First-principles data

compound & space group & system & method & remark & result \\
\hline
borosilicate glass with an atomic ratio B:Si = 4:15 (modeled as Si30B8O72) & - & reaction Si-O + HF → Si-F + H-O of one molecule with one Si-O bond, one typical bond, r = 1.63 Å, θ(Si–O–Si) = 126°, nearest neighbors of attacked Si: 4 O, of leaving O: 2 Si & PBE0-D3(BJ) on r2SCAN+rVV10 geometries & barely checked against measurements; the glass is a bond-switching model; probably about 0.2 eV too low, to judge by coupled cluster on molecules; the highest of 2 saddles & ETS (vs. free gas + empty glass) 1.15 eV; activation energy relative to the molecule's lowest-energy state next to the bond 1.43 eV \\
wurtzite ZnO with Ca on 8.33% of the cation sites & - & (0001) film at -2% biaxial strain, one quasi-random Zn44Ca4O48 cell, single domain & GGA-PBEsol & the same calculation in r2SCAN+rVV10 missed its lab check & piezoelectric strain coefficient d33,f of a clamped thin film, normal to the film plane 4.71 pm/V \\
amorphous InGaZnO4 & - & O atom (neighbours Ga at 1.85 Å (which has 4 O), In at 2.09 Å (5 O), In at 2.23 Å (5 O); 2.83 Å from the defect) at an O vacancy (charge +2; the missing O was bonded to 3 In and 1 Ga; nearest metals In at 2.2 Å, Ga at 2.2 Å, In at 2.4 Å, In at 2.9 Å and Zn at 3.5 Å), 1 eV broadening, energy scale calibrated to ZnO's measured peak & LAK with a full core hole on r2SCAN geometries & such values missed their lab check; a learned potential made the glass & O K-edge onset energy (σ = 0.25 Mb) 531.71 eV; normalized first moment of the O K-edge XAS spectrum over 528–548 eV 538.27 eV; O K-edge XAS peak position (1st of 4 peaks) 533.3 eV; energy of the 2nd of 4 maxima in the oxygen K-edge X-ray absorption spectrum 536.0 eV; O K-edge XANES peak position (peak 3 of 4) 539.3 eV; X-ray absorption peak energy Ep (O K edge, 4th of 4 peaks) 543.6 eV \\
sublimation Cu2(C9H19N2O)2(s) → Cu2(C9H19N2O)2(g) (C9H19N2O has SMILES CCOC(=NC(C)C)[N-]C(C)C) & - & molecular solid, P21/c, 2 f.u. per primitive cell & r2SCAN-D4//rev-vdW-DF2 & the same calculation in rev-vdW-DF2 missed its lab check on differences between like compounds & electronic sublimation energy (no vibrational corrections) 141.0 kJ mol⁻¹; solid-to-gas enthalpy change at 298 K 136.8 kJ mol⁻¹; ΔE_disp (D4 part of the static sublimation energy) 94.9 kJ mol⁻¹ \\
w-Al0.75Sc0.25N:Y with Y at 8.33% of cation sites & - & (0001) film, in-plane biaxial strain +1%, a single quasi-random Al32Sc12Y4N48 configuration, best (lowest) unconstrained path found for reversing P in 48 f.u. & r2SCAN+rVV10 & - & volume per cation at the transition state 23.78 Å3; c/a ratio at the transition state 1.506; calculated energy band gap (at the transition state) 3.04 eV \\
gaseous TeH(OEt) & - & - & PBE0-D3(BJ) & - & dipole moment μ 1.15 D; HOMO eigenvalue -6.32 eV; calculated HOMO-LUMO energy gap 4.64 eV; zero-point vibrational energy 200.6 kJ mol⁻¹; molar entropy under standard conditions of pressure, 298 K 339 J/(mol K); ω of the strongest IR band (harmonic) 1084 cm^-1 \\
isolated Hf⁰–Pt⁰ atom pair & - & lowest state identified, atoms colliding head-on, vs. initial relative kinetic energy & scalar-relativistic r2SCAN & not checked against measurements & r_min at 300 eV 0.987 Å; r_min at 1000 eV 0.763 Å; r_min at 3000 eV 0.580 Å \\
monoclinic hafnium(IV) oxide & P21/c, #14 & Si_Hf, N↑ − N↓ equivalent to 0 μB at q = 0 and 1 μB at q = -1, higher-lying local minimum at q = 0 & r²SCAN & one vibration describes it poorly; the host also self-traps holes; from an extrapolated curve; such barriers missed their lab check, and real ones can be far lower & Marcus activation energy for hole capture by the defect in charge state -1 0.36 eV \\
amorphous Ga2O3 & - & O atom (bonded to 3 Ga at 1.84 to 1.88 Å), non-defective cell, melt-quench realization 1 & r²SCAN & such values missed their lab check; a learned potential made the glass & C_Q (e²qQ/h) of ¹⁷O 6.23 MHz; asymmetry parameter of the nuclear quadrupole interaction 0.48 \\
bare (110) face of tungsten & - & reaction HfCp(NMe2)3 → C11H22HfN3* + H* (by C-H scission; HfCp(NMe2)3 = (cyclopentadienyl)tris(dimethylamido)hafnium) at a full inhibitor layer of methanethiol (bound by MeSH → CH3S* + ½ H2; 8.1 per nm²), less one molecule per cell,, lateral cell area 1.48 nm², under 10 Pa of gas & transition-state theory on rev-vdW-DF2//r2SCAN+rVV10 & not checked against measurements; an unconfirmed saddle; its electronic state is in doubt; the reference layer relaxed to a lower form; with estimated vibrations & Arrhenius parameter Ea for the rate constant from the adsorbed state at 250 °C 2.21 eV; log10 of the forward rate constant from the adsorbed state (s⁻¹) at 250 °C -13.1 \\
ZrCp(NMe2)3 adsorbed on bare α-Al2O3(0001) & - & coverage 0.73 per nm², reacted: split into ZrC6H18N3 (on Al and O) and C5H5 (on Al), 5 Zr-C bonds opened & RPBE-D3//r2SCAN+rVV10 & not checked against measurements; other products may be lower & reactive adsorption energy E_ads vs. gas-phase adsorbate (more negative = stronger binding) -5.25 eV \\
methylated a-SiO2 slab modeling SiOCH, bearing 2.8 Si-CH3 groups and 1.4 OH groups per nm² & - & reaction O-H* + Si2H6 → O-SiH2(SiH3)* + H2, lateral cell area 1.45 nm², under 10 Pa of gas & transition-state theory on r2SCAN+rVV10 & not checked against measurements; one patch of a glass that a learned potential made; the slab may have a lower form & log10 A (s⁻¹) for desorption of the gaseous product at 250 °C 12.5; lg(k_des/s⁻¹) for gaseous product desorption, T = 250 °C 12.9 \\
NiSi2 (nickel disilicide) & - & densely packed step exposing a triangular microfacet (step B) on the (111) facet, CaF2 structure, single-trilayer step on unreconstructed (553) vicinal, complete Si/Ni/Si terraces of width 14.3 Å, minimum-energy PBEsol edge termination at the center of the chemical potential window, 6-coordinate Ni as its least coordinated site, stoichiometry preserved & GGA-PBEsol & the same calculation in r2SCAN+rVV10 missed its lab check; not converged with the slab's thickness or the k-mesh & step energy per repeat unit along the edge 376 meV; ledge energy per unit length 98.7 meV/Å \\
the aqueous reaction HF + Si(OH)2(NHSiH3)(CH2SiH3) → SiH3(NH2) + SiF(OH)2(CH2SiH3) & - & undissociated molecules at 1 mol/L in pure water, no explicit solvent & PBE0-D3(BJ)/SMD//B3LYP-D4 & checked against only a few measurements; the continuum hydrates HF too weakly & reaction free energy at 25 °C -71.6 kJ mol⁻¹ \\
the gas-phase reaction Al(C2H5)3 → AlH(C2H5)2 + C2H4 & - & - & rev-vdW-DF2//PBE0-D3(BJ) & the same calculation in ωB97M-V missed its lab check & 298 K enthalpy of reaction 112.9 kJ mol⁻¹ \\
gas-phase reaction TeH(tBu) → Te + isobutane & - & - & ωB97M(2)//PBE0-D3(BJ) & not checked against measurements; the products need a change of spin & ΔH‡_298K for a single step 160.9 kJ mol⁻¹ \\
HBr adsorbed on the bare (111) facet of Al & - & 0.91 intact molecules per nm² & vdW-DF2 & the same calculation in r2SCAN+rVV10 missed its lab check; at best metastable, as a reacted form is lower in r2SCAN+rVV10 & adsorption energy, defined as E(adsorbate/surface) − E(surface) − E(free adsorbate) -0.21 eV \\
α-Al11La3 & - & crystal structure from r²SCAN, cell edges a, b, c in order of increasing length & r²SCAN & - & areal ballistic conductance for transport normal to the (111) plane 0.287 ×10¹⁵ S/m² \\
InP (indium monophosphide) & F-43m, #216 & under uniaxial tension along [210], all other stress components relaxed & GGA-PBEsol & not checked against measurements & engineering tensile strain at peak stress 21 % \\
sinoite (disilicon dinitride oxide) & - & F_O-Vac_Si pair, most favourable atomic arrangement for each defect charge & DD-r2SCAN & not checked against measurements & defect relaxation volume in charge state -2 at EF = E_VBM 8.5 Å3; V_rel (q = -2, EF = CBM) -11.8 Å3 \\
amorphous mixed oxide of indium, gallium and zinc in the atomic proportions 2:1:2 & - & O atom (bonded to 2 In and 2 Zn; 2.86 Å from the defect) at interstitial H (charge +1; as a hydroxyl; nearest metals In at 2.5 Å, Ga at 2.7 Å, In at 2.7 Å, In at 2.9 Å and Ga at 2.9 Å) & r²SCAN & not checked against measurements; a learned potential made the glass; without the cell's charged background, about 0.2 eV higher per unit of positive charge; with the core hole its sign may differ & initial-state contribution to the O 1s binding energy shift from the average over O atoms in the defect-free film 0.38 eV; initial-state ΔBE(O 1s) vs. the same atom without the defect 0.34 eV \\
polar orthorhombic (Pca21) HfO2 with Sr on 6.25% of the cation sites and compensating vacancies on 3.12% of the O sites, with the dopants filling adjacent cation planes in turn, normal to the polar phase's b axis & - & no applied stress, Hf30Sr2O62 model cell, single-domain crystal, axis convention: 1 the longest axis, 3 parallel to P on the fluorite-referenced branch & HSE & not checked against measurements & C11 280 GPa; C22 359 GPa; C33 370 GPa; C23 114 GPa; C13 71 GPa; C12 106 GPa \\
o-phase HfO2(100) on an amorphous SiO2 layer & - & O atom (bonded to 1 Si at 1.66 Å and 2 Hf at 2.06 to 2.32 Å; 2.9 Å from the defect's centre; 0.2 Å into the amorphous SiO2 from the interface) at interstitial O (charge -2; 0.6 Å into the amorphous SiO2 from the interface) in a stack & HSE06 ΔSCF & atoms' shifts narrowly missed their lab check; one small model of the interface; includes this model's interface dipole & core-level O 1s binding-energy shift (relative to the mean line inside the orthorhombic HfO2 without the defect) 0.64 eV \\
product complex of the gas-phase protolysis Ir(EtCp)(cod) + N2H4 → Ir(NH2NH)(cod) + EtCpH & - & singlet; EtCpH: 1-ethylcyclopentadiene, cod: 1,5-cyclooctadiene & ωB97X-D3(BJ) & - & entropy change from the isolated reactants at 298 K and 1 bar -191.4 J/(mol K); Hirshfeld fragment charge (first reactant) -0.08 e \\
dissociation of adsorbed SiHCl into adsorbed SiCl and an adsorbed H atom on Ni-terminated δ-Ni2Si(100) (axes b < a < c) & - & - & harmonic transition-state theory on r2SCAN+rVV10//rev-vdW-DF2 & the same calculation in rev-vdW-DF2 missed its lab check on barriers & lg(k_fwd/s⁻¹) at 200 °C 10.3; lg(k_fwd/s⁻¹) at 300 °C 11.0; lg(k_fwd/s⁻¹) at 400 °C 11.4; lg(k_rev/s⁻¹) at 300 °C, site-normalised, unit coverages 13.1 \\
diamond-cubic Ge & Fd-3m & Ga on Ge's site next to interstitial H, at the measured lattice, charge 0, atom: Ga with 1 H at 1.72 Å and 3 Ge at 2.40 Å, part of the defect & PBEsol ΔSCF on r2SCAN geometries & such values missed their lab check, which had only other elements; one k-point can split like atoms by about 0.3 eV & ΔEB(Ga 2p) relative to Ga_Ge (q = -1) 0.65 eV \\
bare NiSi(010), in the setting Pnma, whose b is the shortest axis & - & C atom (in C4F6, which has no bond to the surface; bonded to 2 F and 2 C; one of 2 alike) of reacted octafluorocyclobutane (split into C4F6 (with no bond to the surface) and 2 × F (on Si)), coverage 0.89 per nm² & RPBE ΔSCF on r2SCAN+rVV10 geometries & its lab check passed, but had no case like this; the thin slab distorts; the surface is metastable, as it has a lower form; other products may be lower; a charge-transfer final state, so the main line may lie higher & EB(C 1s) (EF = 0, calibrated to one experimental line) 290.25 eV \\
TiSi2 (titanium disilicide) & Fddd, #70 & F_i, a < b < c axis setting & LAK + defect scattering theory & not checked against measurements; a host atom left its site as it relaxed & isotropic average of the dilute-limit defect resistivity per at.% 21.8 μΩ cm per at.% \\
c-elemental silicon & - & Al_Si-Fe_i pair, charge +1, spin 2, about Cs symmetry, nucleus: Si with 4 Si at 2.34 to 2.41 Å and 1 Fe at 2.47 Å, 2.47 Å from the atom with the most spin, mean of 2 alike & HSE & the isotropic part lacks core polarization & ²⁹Si isotropic hyperfine coupling constant 3.20 MHz; anisotropic ²⁹Si hyperfine constant b (A∥ = a + 2b) 1.00 MHz \\
HfZrO4 & Pc & F on O's site next to interstitial H, polar orthorhombic phase, Hf and Zr in alternate (001) planes, charge -1, spin 1/2, on the O site with 1 Hf and 2 Zr at a mean 2.11 Å, about C1 symmetry, nucleus: Zr with 6 O at 2.12 to 2.48 Å, 1 F at 2.15 Å and 1 H at 2.16 Å, with the most spin & HSE & hardly checked against measurements for such a metal; this charge is never the stable one; much of the isotropic part may be the PAW potential's error; the isotropic part is numerically unsure by about 3 MHz; the orbital term is left out, and may be large; the isotropic part lacks core polarization & a_iso(⁹¹Zr) 24.8 MHz \\
NHN adsorbed on the Mo (111) facet & - & - & rev-vdW-DF2 & - & net Bader charge of the adsorbate -1.41 e; ΔΦ_ads at an area of 1.2 nm² per adsorbate -0.24 eV; highest-frequency harmonic mode of the adsorbate 3233 cm^-1 \\
wurtzite GaN & P63mc & Al on Ga's site next to interstitial N, charge +1, spin 1, about Cs symmetry & HSE & - & total net spin on aluminum atoms 0.04 electrons; total net spin on gallium atoms 0.11 electrons; total net spin on nitrogen atoms 1.85 electrons \\